{"formula": "amorphous HfO2 with no terminating surface groups", "case": "reaction [C2H6N]* + MoCl5 → Cl* + [C2H6N]MoCl4* at a full inhibitor layer of (dimethylamino)trimethylsilane (bound by SiMe3(NMe2) → SiC3H9* + C2H6N*; 0.8 per nm²), cell footprint 1.19 nm², gas pressure set to 10 Pa", "xc": "transition-state theory on optB88-vdW//r²SCAN+rVV10", "remark": "not checked against measurements; from a constrained structure, not a true saddle; one patch of a glass that a learned potential made; the true top may be higher; with estimated vibrations", "common logarithm of the net per-site reaction rate in s⁻¹ at 250 °C, competition from other reactions ignored": -4.9, "common logarithm of the net per-site reaction rate in s⁻¹ at 400 °C, competition from other reactions ignored": -0.8, "common logarithm of the net per-site reaction rate in s⁻¹ at 550 °C, competition from other reactions ignored": 1.0}
{"formula": "amorphous Al2O3 with 7.2 OH per nm²", "case": "reaction O-H* + HfCp(OMe)3 → O-Hf(OMe)3* + CpH (HfCp(OMe)3 = (cyclopentadienyl)trimethoxohafnium), 1.11 nm² cell, gas at 10 Pa", "xc": "transition-state theory on HSE06-D3(BJ)//r²SCAN+rVV10", "remark": "r2SCAN+rVV10 missed its lab check on sticking probabilities; a higher saddle may lie on the way; a lower path may exist; crowded by its periodic images; one patch of a glass that a learned potential made; other bonds change too; the slab has a lower form; with estimated vibrations", "common logarithm of the net per-site reaction rate in s⁻¹ at 150 °C, competition from other reactions ignored": 1.0, "common logarithm of the net per-site reaction rate in s⁻¹ at 250 °C, competition from other reactions ignored": 2.4, "common logarithm of the net per-site reaction rate in s⁻¹ at 350 °C, competition from other reactions ignored": 1.2, "common logarithm of the net per-site reaction rate in s⁻¹ at 450 °C, competition from other reactions ignored": 0.2}